| Crystal | Symmetry | Functional | Result |
|---|---|---|---|
| F6 Li1 Sc1 Tl2 | Fm-3m | r2SCAN | EFG V_zz (Li) 0.00 ×10²¹ V/m²; EFG V_zz (Tl) 0.00 ×10²¹ V/m²; EFG V_zz (Sc) 0.00 ×10²¹ V/m²; EFG V_zz (F) 2.53 ×10²¹ V/m²; EFG asymmetry parameter η at the F site 0.00 |
| C8H18N10S2 | P-1 | r²SCAN+rVV10 | EFG V_zz (S) -18.5 ×10²¹ V/m²; EFG asymmetry parameter η at the S site 0.05; magnitude of C_Q(S) 31.0 MHz; highest ν_NQR(S) 15.5 MHz |
| C₁₂H₁₂NaO₁₂Y | C222₁ | r²SCAN+rVV10 | EFG V_zz (Na) -0.66 ×10²¹ V/m²; EFG asymmetry parameter η at the Na site 0.28; magnitude of C_Q(Na) 1.65 MHz; highest ν_NQR(Na) 0.837 MHz; EFG V_zz (Y) -3.58 ×10²¹ V/m²; EFG asymmetry parameter η at the Y site 0.80 |
| Bi2 S5 Sr2 | P-3m1 | r²SCAN+rVV10 | EFG V_zz (Sr) -1.22 ×10²¹ V/m²; EFG asymmetry parameter η at the Sr site 0.00; magnitude of C_Q(Sr) 9.00 MHz; highest ν_NQR(Sr) 1.50 MHz; EFG V_zz (Bi) 6.12 ×10²¹ V/m²; EFG asymmetry parameter η at the Bi site 0.00 |
| LaRh2IrAl4 | R-3m | r2SCAN | EFG V_zz (La) 1.36 ×10²¹ V/m²; EFG asymmetry parameter η at the La site 0.00; magnitude of C_Q(La) 6.78 MHz; highest ν_NQR(La) 1.45 MHz; EFG V_zz (Rh) -2.35 ×10²¹ V/m²; EFG asymmetry parameter η at the Rh site 0.00 |
| Al9 Ba1 Ir2 | P6/mmm | r2SCAN | EFG V_zz (Ba) -2.00 ×10²¹ V/m²; EFG asymmetry parameter η at the Ba site 0.00; magnitude of C_Q(Ba) 11.4 MHz; highest ν_NQR(Ba) 5.71 MHz |
| dolomite-type SrSn(BO₃)₂ | R-3 | r2SCAN | EFG V_zz (Sr) -5.33 ×10²¹ V/m²; EFG asymmetry parameter η at the Sr site 0.00; magnitude of C_Q(Sr) 39.3 MHz; highest ν_NQR(Sr) 6.55 MHz; EFG V_zz (Sn) 0.061 ×10²¹ V/m²; EFG asymmetry parameter η at the Sn site 0.00 |
| Cd1 F11 Na1 Zr2 | C2/m | r2SCAN | EFG V_zz (Zr) 8.54 ×10²¹ V/m²; EFG asymmetry parameter η at the Zr site 0.53; magnitude of C_Q(Zr) 36.4 MHz; highest ν_NQR(Zr) 10.4 MHz |
| Hf3Co8In | P3m1 | r2SCAN | EFG V_zz (In) 1.35 ×10²¹ V/m²; EFG asymmetry parameter η at the In site 0.00; magnitude of C_Q(In) 25.2 MHz; highest ν_NQR(In) 4.20 MHz |
| Ag3 Mg1 Pd4 | I4/mmm | r2SCAN | EFG V_zz (Mg) -0.31 ×10²¹ V/m²; EFG asymmetry parameter η at the Mg site 0.00; magnitude of C_Q(Mg) 1.49 MHz; highest ν_NQR(Mg) 0.447 MHz; EFG V_zz (Pd) -3.23 ×10²¹ V/m²; EFG asymmetry parameter η at the Pd site 0.59 |
| Ag2 Se6 Ta1 V2 | C2/m | r2SCAN | EFG V_zz (V) -3.84 ×10²¹ V/m²; EFG asymmetry parameter η at the V site 0.76; magnitude of C_Q(V) 4.83 MHz; highest ν_NQR(V) 0.971 MHz |
| S2 Si1 | Pna2₁ | r2SCAN | EFG V_zz (Si) -0.70 ×10²¹ V/m²; EFG asymmetry parameter η at the Si site 0.58 |
| Co3 Ni1 Se4 | P-43m | r2SCAN | EFG V_zz (Ni) -0.08 ×10²¹ V/m²; EFG asymmetry parameter η at the Ni site 0.00; magnitude of C_Q(Ni) 0.297 MHz; highest ν_NQR(Ni) 0.149 MHz; EFG V_zz (Co) 6.46 ×10²¹ V/m²; EFG asymmetry parameter η at the Co site 0.21 |
| Hf2MnPd | P4/mmm | r2SCAN | EFG V_zz (Hf) 2.60 ×10²¹ V/m²; EFG asymmetry parameter η at the Hf site 0.00; magnitude of C_Q(Hf) 212 MHz; highest ν_NQR(Hf) 45.5 MHz; EFG V_zz (Mn) 2.33 ×10²¹ V/m²; EFG asymmetry parameter η at the Mn site 0.00 |
| Co1 Pd1 V2 | P4/mmm | r2SCAN | EFG V_zz (V) 2.31 ×10²¹ V/m²; EFG asymmetry parameter η at the V site 0.02; magnitude of C_Q(V) 2.90 MHz; highest ν_NQR(V) 0.621 MHz; EFG V_zz (Co) -1.46 ×10²¹ V/m²; EFG asymmetry parameter η at the Co site 0.99 |
| Au1 Pt3 Zn2 | P4/mmm | r2SCAN | EFG V_zz (Zn) -2.11 ×10²¹ V/m²; EFG asymmetry parameter η at the Zn site 0.00; magnitude of C_Q(Zn) 6.24 MHz; highest ν_NQR(Zn) 1.87 MHz |
| stage-1 CsC₈ | - | r2SCAN | EFG V_zz (Cs) -15.9 ×10²¹ V/m²; EFG asymmetry parameter η at the Cs site 0.02; magnitude of C_Q(Cs) 1.32 MHz; highest ν_NQR(Cs) 0.282 MHz |
| Mg5AgIn6 | Immm | r2SCAN | EFG V_zz (Ag) 0.76 ×10²¹ V/m²; EFG asymmetry parameter η at the Ag site 0.81 |
| Fe1 Rh14 V1 | P4/mmm | r2SCAN | EFG V_zz (V) -1.08 ×10²¹ V/m²; EFG asymmetry parameter η at the V site 0.00; magnitude of C_Q(V) 1.35 MHz; highest ν_NQR(V) 0.290 MHz; EFG V_zz (Fe) -0.50 ×10²¹ V/m²; EFG asymmetry parameter η at the Fe site 0.00 |
| Nb1 Ru1 Ti2 | P4/mmm | r2SCAN | EFG V_zz (Ti) 0.62 ×10²¹ V/m²; EFG asymmetry parameter η at the Ti site 0.00; magnitude of C_Q(Ti) 3.69 MHz; highest ν_NQR(Ti) 0.790 MHz; EFG V_zz (Nb) -0.55 ×10²¹ V/m²; EFG asymmetry parameter η at the Nb site 0.00 |
| C₂₀H₂₆MnN₄O₁₂S₂ | P-1 | r²SCAN+rVV10 | EFG V_zz (Mn) 1.88 ×10²¹ V/m²; EFG asymmetry parameter η at the Mn site 0.38; magnitude of C_Q(Mn) 15.0 MHz; highest ν_NQR(Mn) 4.38 MHz; EFG V_zz (S) 0.84 ×10²¹ V/m²; EFG asymmetry parameter η at the S site 0.30 |
| Rb3 Sb2 Tl1 | Ibam | r²SCAN+rVV10 | EFG V_zz (Tl) -1.31 ×10²¹ V/m²; EFG asymmetry parameter η at the Tl site 0.69; EFG V_zz (Sb) -31.8 ×10²¹ V/m²; EFG asymmetry parameter η at the Sb site 0.23; magnitude of C_Q(Sb) 418 MHz; highest ν_NQR(Sb) 124 MHz |
| In1 Ru5 Si2 Y2 | P4/mbm | r2SCAN | EFG V_zz (Y) 8.89 ×10²¹ V/m²; EFG asymmetry parameter η at the Y site 0.71; EFG V_zz (In) 6.21 ×10²¹ V/m²; EFG asymmetry parameter η at the In site 0.00; magnitude of C_Q(In) 116 MHz; highest ν_NQR(In) 19.3 MHz |
| Sr2UMoO6 | P21/c | r²SCAN+U | EFG V_zz (Sr) -4.80 ×10²¹ V/m²; EFG asymmetry parameter η at the Sr site 0.30; magnitude of C_Q(Sr) 35.4 MHz; highest ν_NQR(Sr) 5.86 MHz; EFG V_zz (Mo) 0.57 ×10²¹ V/m²; EFG asymmetry parameter η at the Mo site 0.68 |
| Ca5 O12 P3 | P6₃/m | r2SCAN | EFG V_zz (P) 0.58 ×10²¹ V/m²; EFG asymmetry parameter η at the P site 1 |
| C₁₄H₁₄O₇Zn | P2₁ | r²SCAN+rVV10 | EFG V_zz (Zn) -5.81 ×10²¹ V/m²; EFG asymmetry parameter η at the Zn site 0.14; magnitude of C_Q(Zn) 17.1 MHz; highest ν_NQR(Zn) 5.12 MHz |
| As4 In1 La2 Rh3 | P-4m2 | r2SCAN | EFG V_zz (La) -1.38 ×10²¹ V/m²; EFG asymmetry parameter η at the La site 0.06; magnitude of C_Q(La) 6.87 MHz; highest ν_NQR(La) 1.47 MHz; EFG V_zz (In) -3.35 ×10²¹ V/m²; EFG asymmetry parameter η at the In site 0.00 |
| C1 Nb2 Si1 | P6₃/mmc | r2SCAN | EFG V_zz (C) -0.08 ×10²¹ V/m²; EFG asymmetry parameter η at the C site 0.00 |
| ordered AgIn₁.₅Ga₄.₅ | Immm | r2SCAN | EFG V_zz (Ag) 3.17 ×10²¹ V/m²; EFG asymmetry parameter η at the Ag site 0.77 |
| Ge1 Ni5 Sn1 | P4/mmm | r2SCAN | EFG V_zz (Sn) -3.28 ×10²¹ V/m²; EFG asymmetry parameter η at the Sn site 0.00; EFG V_zz (Ge) 1.75 ×10²¹ V/m²; EFG asymmetry parameter η at the Ge site 0.00; magnitude of C_Q(Ge) 8.30 MHz; highest ν_NQR(Ge) 1.38 MHz |
| Ge1 Se3 Tl1 Y1 | P2₁/m | r²SCAN+rVV10 | EFG V_zz (Tl) -9.65 ×10²¹ V/m²; EFG asymmetry parameter η at the Tl site 0.79; EFG V_zz (Y) -0.94 ×10²¹ V/m²; EFG asymmetry parameter η at the Y site 0.69; EFG V_zz (Ge) -6.63 ×10²¹ V/m²; EFG asymmetry parameter η at the Ge site 0.30 |
| orthorhombic ZnGeN₂ | - | r2SCAN | EFG V_zz (Zn) -1.28 ×10²¹ V/m²; EFG asymmetry parameter η at the Zn site 0.95; magnitude of C_Q(Zn) 3.78 MHz; highest ν_NQR(Zn) 1.01 MHz; EFG V_zz (Ge) -0.90 ×10²¹ V/m²; EFG asymmetry parameter η at the Ge site 0.85 |